DFT results

SnSO4 (space group Pnma), (001) surface, ending in O over O and S by r2SCAN+rVV10 => out-of-plane displacement of outer oxygen atoms (positive away from the slab centre) 0.04 Å